Calculated properties

crystal; space group; system; theory; remark; highest Γ-point phonon frequency [cm-1]
TeSe; P3₂21; (0001) in-plane biaxial strain of +1.6%, no out-of-plane cell relaxation; PET-OMat-S+D3(BJ) (machine-learned potential); without LO-TO splitting; 176
CsLiWO4; F-43m; -; SevenNet-l3i5 (machine-learned potential); without LO-TO splitting; 923
Cd₆HgSeTe₆; Cm; -; Stillinger-Weber (force field); without LO-TO splitting; 231
PbSe; -; sheet, +1% in-plane uniaxial strain perpendicular to the shortest lattice vector; PET-OMat-S (machine-learned potential); without LO-TO splitting; 165